Computed values

LAK on r2SCAN geometries run on low-density a-InGaZnO4 (ρ = 5.53 g/cm³), Ga atom (bonded to 4 O; 2.33 Å from the defect) at an O vacancy (charge +2; the missing O was bonded to 1 Ga and 2 Zn; nearest metals Zn at 2.3 Å, Ga at 2.3 Å, Ga at 3.0 Å, Zn at 3.2 Å and Ga at 3.8 Å) (remark: such values missed their lab check; a learned potential made the glass; includes a lasting rearrangement of the glass) finished: ⁷¹Ga C_Q = 29.6 MHz
r²SCAN run on amorphous In-Ga-Zn oxide (In:Ga:Zn = 1:2:1), O atom (bonded to 1 In, 1 Ga and 1 Zn; 2.75 Å from the defect) at an O vacancy holding one H (charge +1; as H on metal; the missing O was bonded to 2 In and 1 Ga; nearest metals In at 2.0 Å, In at 2.1 Å, Ga at 3.0 Å, In at 3.3 Å and Zn at 3.3 Å) (remark: such values missed their lab check; a learned potential made the glass) finished: ¹⁷O QCC (C_Q) = 5.27 MHz, asymmetry ηQ of the quadrupole coupling tensor = 0.23
HSE06-D3(BJ)//r2SCAN+rVV10 run on Ge(110):Cl, reaction GeH4(g) + Cl* → GeH3* + HCl(g) (exchange with a surface group; the two bonds swap partners) at a surface Ge atom, 1.36 nm² simulation cell (remark: not checked against measurements; includes the strain of a crowded layer) finished: pre-reaction adsorption energy, negative when bound = -0.18 eV, reaction energy ΔE, separated reactants → separated products = -0.09 eV
ωB97M-V/C-PCM//B3LYP-D4 run on oxidation of the Ge–Ge bond in the germanium cluster model GeH2F–GeH3 by peracetic acid in aqueous solution, explicit solvation by 3 extra waters, 1 molar etchant, oxidation in more than one elementary step (remark: this method missed its lab check; in ωB97M-V/SMD it lies below a neighboring minimum, so is no barrier from that side) finished: relative Gibbs free energy of TS1 (Ge-O bond forming and 2 H transfers, 25 °C, separated reactants set to zero) = 65.0 kJ/mol
ωB97M-V//ωB97X-D3(BJ) run on dissociation of an isolated GeCl(NH2)2 molecule into Ge(NH2)2 and Cl⁻ upon capture of a free electron (remark: not checked against measurements) finished: 0 K thermochemical limit for the reaction = -1.61 eV
PBEsol on HSE06 geometries run on diamond cubic Si [Fd-3m], C on Si's site next to Pt on Si's site, charge -1, spin 1/2, about Cs symmetry, nucleus: Si with 4 Si at 2.35 to 2.37 Å, 5.96 Å from the atom with the most spin, mean of 2 alike finished: local spin population from Voronoi analysis = 0.015 electrons
B3LYP-D4/C-PCM run on third transition state in the aqueous cleavage of the Si-N bond of SiH2(NH2)-NHSiH3 (a cluster model of hydrogen-rich nitride or polysilazane) by F⁻, 3 further explicit waters, etchant at 1 mol/L, associative path; at this point: Si-O forms finished: r(Si–N_leaving) = 1.784 Å, absolute value of the imaginary frequency = 166 1/cm, bond-forming Si–O distance = 2.434 Å, angle between the forming bond and the leaving-group bond = 178 deg
LAK on r2SCAN geometries run on a-In2O3, O atom (bonded to 4 In; 3.80 Å from the defect) (the higher in coupling of 2 such) at interstitial H (charge -1; as a hydroxyl; nearest metals In at 2.9 Å, In at 2.9 Å, In at 2.9 Å, In at 3.0 Å and In at 3.0 Å) (remark: such values missed their lab check; a learned potential made the glass; it may ionize in a larger cell; metals trap two of the electrons, and in HSE06 such forms are almost never as stable as charge +1; includes a lasting rearrangement of the glass) finished: ¹⁷O QCC (C_Q) = 1.02 MHz
ωB97M-V/SMD//B3LYP-D4 with no outer waters run on the aqueous conversion of [Cd(C3H4N2)(H2O)5]²⁺ (octahedral, singlet, ligand bound by 1 ring N, protonated at ring N) to [Cd(C3H4N2)(H2O)6]²⁺ (pentagonal bipyramidal, singlet, ligand bound by 1 ring N, protonated at ring N), balanced by liquid water; ligand, in any protonation state: pyrazole (remark: not checked against measurements) finished: standard Gibbs energy change (ΔG°, 25 °C) = 7.2 kJ/mol
LAK on r2SCAN geometries run on amorphous phase of In-Ga-Zn-O with 4:1:1 cation stoichiometry, O atom (neighbours In at 2.06 Å (which has 4 O), Ga at 2.14 Å (5 O), In at 2.19 Å (5 O), Zn at 2.28 Å (5 O); 2.59 Å from the defect) at an O vacancy (charge +2; the missing O was bonded to 3 In and 1 Ga; nearest metals In at 2.2 Å, In at 2.4 Å, Ga at 2.6 Å, In at 2.8 Å and In at 3.8 Å) (remark: such values missed their lab check; a learned potential made the glass; the sign means little, as η is near 1) finished: ¹⁷O QCC (C_Q) = 3.66 MHz, asymmetry ηQ of the quadrupole coupling tensor = 0.97
optB88-vdW//rev-vdW-DF2 run on H loss from SiH3* to give SiH2* and H* on the Si-terminated (210) facet of TiSi (axis convention b < c < a) (remark: the same calculation in rev-vdW-DF2 missed its lab check) finished: energy barrier for the surface reaction from the adsorbed initial state = 0.26 eV
PBEsol with spin-orbit coupling run on SnS-type monolayer of GeS in its polar form, doped by two symmetric gates, carriers at 300 K, atoms held fixed (remark: not checked against measurements; rough if the carriers fill a light pocket) finished: EF − E_VBM at a hole doping of 10×10¹³ cm⁻² = -411 meV, EF − E_VBM at a hole doping of 3×10¹³ cm⁻² = -142 meV, EF − E_VBM at a hole doping of 1×10¹³ cm⁻² = -47 meV, Fermi level relative to the conduction band minimum at an electron density of 1×10¹³ cm⁻² = 98 meV, Fermi level relative to the conduction band minimum at an electron density of 3×10¹³ cm⁻² = 160 meV
ωB97M-V/SMD//B3LYP-D4 with 12 explicit outer waters run on aqueous [Co(C3H6NO3)(H2O)4]⁺, octahedral, quartet, ligand bound by 1 amine N and 1 carboxyl O, protonated at alcohol O; ligand, in any protonation state: L-serinate finished: sum of IAO charges on the outer-shell water molecules = 0.24 e
HSE run on O vacancy with 2 added F near the a-SiO2/a-InGaZnO4 interface (model 2), d_int = 1.7 Å (in a-SiO2, from interface #1) (remark: one site in one model; includes a wider rearrangement of the stack; not checked against measurements) finished: DFT reaction energy of passivation against F2 molecules, EF at mid-gap in amorphous InGaZnO4 (negative values exothermic) = -8.15 eV, ΔE for passivation by 2 HF with H2 released, negative if exothermic, EF at mid-gap of a-InGaZnO4 = -2.34 eV
scalar-relativistic r2SCAN run on isolated neutral F–Hg diatomic system, lowest-energy electronic state found finished: energy separation of the two lowest-lying electronic configurations found at an internuclear distance of 0.8 Å = 0.58 eV, energy separation of the two lowest-lying electronic configurations found at an internuclear distance of 0.9 Å = 0.72 eV, energy separation of the two lowest-lying electronic configurations found at an internuclear distance of 1 Å = 0.65 eV, energy separation of the two lowest-lying electronic configurations found at an internuclear distance of 1.1 Å = 0.32 eV
r2SCAN-D4//ωB97X-D3(BJ) run on the gas-phase addition RuO4 + SiH2Cl2 → RuO3(SiH2ClO)Cl (remark: not checked against measurements; a species has a lower, rearranged form) finished: reaction enthalpy ΔHr (298 K) = 83.7 kJ/mol
r2SCAN+rVV10 run on single Ir atom on freestanding 1T-HfS2 monolayer with two S vacancies at nearest sites on opposite faces (remark: this method missed its lab check) finished: binding energy at the global-minimum site with respect to the free atom, positive if bound = 8.42 eV, saddle-point energy for permeation relative to the free atom = -5.99 eV, energy at the most stable site relative to bulk Ir = -0.84 eV, transition-state energy for passing through the sheet, relative to bulk Ir = 1.59 eV, energy relative to an adatom on the pristine sheet at its deepest site = -3.57 eV, transition-state energy for passing through the sheet, relative to an adatom on the pristine sheet = -1.13 eV
B3LYP-D4/C-PCM run on H3PO4-mediated Ge–O cleavage of Ge(OH)3-OSiH3 in water (cluster model for the oxide of SiGe), 3 extra explicit H2O, [etchant] = 1 M, associative pathway (remark: this method missed its lab check) finished: increase in Gibbs energy at 25 °C across the pair of points setting the barrier in ωB97M-V = 32.8 kJ/mol
RPBE//rev-vdW-DF2 run on atomic Cu adsorbed on Al-terminated θ-CuAl2(001) precovered with 3.4 CH3CH(CH2)CH3 per nm², periodic surface cell of 1.46 square nanometres (remark: the same calculation in rev-vdW-DF2 missed its lab check on clean surfaces; the surface itself rearranges) finished: ΔE_form vs. Cu(s) = -0.41 eV, change in adsorbate binding energy from the clean surface (positive = weakened, negative = strengthened) = -0.73 eV
GGA-PBEsol run on GaN [#186], ordered Sc-for-Ga substitution (1 per 2 Ga sites), wurtzite phase, neutral GaScN2 cell with P3m1 symmetry, Sc ordered in complete (0001) layers finished: lattice constant a_avg expressed for the parent unit cell = 3.359 Å, c_avg (host-cell basis) = 5.226 Å
r2SCAN ΔSCF on r2SCAN+rVV10 geometries run on α-cristobalite SiO2(101) with 4.9 single silanols per nm², C atom (in C6H18N3Zr; bonded to 3 H and N; one of 6 alike) of the adsorbed product of the step O-H* + Zr(NMe2)4 → O-Zr(NMe2)3* + HNMe2, coverage 0.61 per nm² (remark: not checked against measurements; the product may have lower forms) finished: C 1s CLS (reference: C coordinated to 3 H and 1 N in a free Zr(NMe2)4 molecule) = -0.32 eV, C 1s core-level shift excluding final-state screening (vs. C coordinated to 3 H and one N in Zr(NMe2)4 gas) = 0.34 eV, final-state (screening) part of the C 1s shift (relative to C bonded to 3 H and N in gaseous Zr(NMe2)4) = -0.66 eV
r2SCAN+rVV10 run on Pca2_1 Hf0.5Zr0.5O2 (011) slab in vacuum (8 cation layers), spontaneous polarization along c, Hf/Zr/Hf/Zr plane sequence, top and bottom surfaces each with 2 H2O added per 37 Å² (remark: not checked against measurements; it may have no barrier to the lower form; sensitive to the arrangement of H; only metastable; the k-mesh can miss a band edge) finished: bulk-referenced electron affinity (positive polarization face) = 0.23 eV, electron affinity (EA) based on the bulk conduction band edge, on the face with negative polarisation charge = 2.37 eV
PBEsol on r2SCAN geometries run on amorphous TaN with one Ta atom replaced by Al, arithmetic mean over sites (remark: not checked against measurements; a learned potential made the glass; some hops don't start from their lowest state; sites were chosen for an easy hop of the host's atom) finished: impurity–vacancy binding energy with a neighboring V_Ta (positive values mean attraction) = 0.24 eV, difference in vacancy-mediated diffusion activation energy from Ta self-diffusion, taken as barrier difference less vacancy binding energy = -1.72 eV
LAK ΔSCF on r2SCAN geometries run on TiN(001)/amorphous HfO2/TiN(001), N atom (bonded to 6 Ti at 1.97 to 2.46 Å; 2.1 Å from the defect's centre; 4.0 Å into the electrode from the electrode's outer plane) at interstitial O (3.2 Å into the electrode from the electrode's outer plane) in a stack (remark: atoms' shifts narrowly missed their lab check; one small model of the interface; the stack has a lower, rebuilt form) finished: N 1s XPS peak position in binding energy (EF = 0, calibrated to one measured peak) = 396.25 eV, N 1s XPS chemical shift from the mean line of the electrode interior in the defect-free stack = -0.81 eV
HSE06 on r2SCAN geometries run on amorphous phase of In-Ga-Zn-O with 5:1:3 cation stoichiometry, Zn atom (bonded to 4 O at 1.91 to 2.07 Å), pristine, quenched model 1 (remark: such values missed their lab check; a learned potential made the glass) finished: C_Q (e²qQ/h) of ⁶⁷Zn = -24.2 MHz
ωB97M-V/SMD//B3LYP-D4 run on the aqueous cleavage of the Si-N bond of SiF3-NHSiH3 (a cluster model of silicon nitride) by H2F3⁻, 3 further explicit waters, etchant at 1 mol/L, associative path (remark: this method missed its lab check) finished: ΔEel(separated reactants → reactant complex) = -38.5 kJ/mol, relative electronic energy of TS1 (Si–F formation and H transfer, separated reactants set to zero) = -31.3 kJ/mol, relative electronic energy of the first intermediate (adduct, separated reactants = 0) = -91.2 kJ/mol, electronic energy change from the isolated reactants to transition state 2 (hydrogen transfer) = -65.9 kJ/mol, relative electronic energy of the second intermediate (adduct, separated reactants set to zero) = -93.3 kJ/mol, electronic energy of the third transition state (formation of the Si–O bond) with respect to the isolated reactants = -78.7 kJ/mol
r2SCAN-D4/SMD//B3LYP-D4 run on aqueous silicon–hydrogen bond oxidation in the Si(SiH3)2(OH)–H cluster model of Si with peracetic acid as the oxidizing agent, explicit solvation by 3 extra waters, 1 molar etchant, oxidation in more than one elementary step (remark: this method missed its lab check) finished: ΔGPC relative to isolated reactants (T = 25 °C) = -417.4 kJ/mol
r2SCAN+rVV10 run on wurtzite-type Al0.75Sc0.25N containing 2.08 at.% substitutional arsenic on an anion basis, unstressed single-domain crystal, disorder represented by a single Al36Sc12N47As quasirandom cell (remark: this method missed its lab check) finished: piezoelectric tensor component d33 = 13.5 pm/V, piezoelectric tensor component d31 = -5.0 pm/V, piezoelectric tensor component d15 = -2.5 pm/V, effective d33,f of a film clamped by its substrate, along c = 8.59 pm/V
rev-vdW-DF2 run on an adatom of Li on free-standing monolayer 2H-MoSe2 finished: equilibrium charge state at midgap = 1 e
RPBE//r2SCAN+rVV10 run on otherwise H-covered Si(110), reaction Si2H6(g) → Si2H5* + H* (dissociative adsorption) at two bonded surface atoms (bare Ge and bare Ge), 1.25 nm² cell (remark: not checked against measurements) finished: pre-reaction adsorption energy, negative when bound = 0.24 eV, reaction energy with the separated reactants as the zero of energy, to the product = -0.83 eV
optB86b-vdW on r2SCAN geometries run on ZrN [Fm-3m], Mo on Zr's site (remark: not checked against measurements) finished: E_sol(Mo), μ_Mo = E_bulk(Mo), μ_Zr = E_bulk(Zr) = 3.16 eV
HSE06 on r2SCAN+rVV10 geometries run on wurtzite-structure ZnO with 4.17% of its cation sites occupied by Ca, zero stress, one Zn46Ca2O48 special quasirandom structure (SQS) (remark: this method missed its lab check) finished: theoretical Eg (counting any defect levels) = 2.68 eV